| Compound | Space group | Theory | Result |
|---|---|---|---|
| HfTi3Rh4Si4 | Pm | r²SCAN | density 7.981 g/cm³; mean distance to the nearest neighbour 2.486 Å; lattice constant a 6.323 Å; lattice constant b 3.829 Å; lattice constant c 7.270 Å; β of the conventional cell 90.22 ° |
| TaNbSi2P2 | P4mm | HSE | calculated band gap 0.0 eV |
| InAl3P3Sb | Pm | GAM | electron effective mass 0.22 electron masses |
| Cd5HgS4Se2 | P3m1 | DSH | calculated widest gap near the Fermi level 1.754 eV; calculated gap between filled and empty levels 1.754 eV |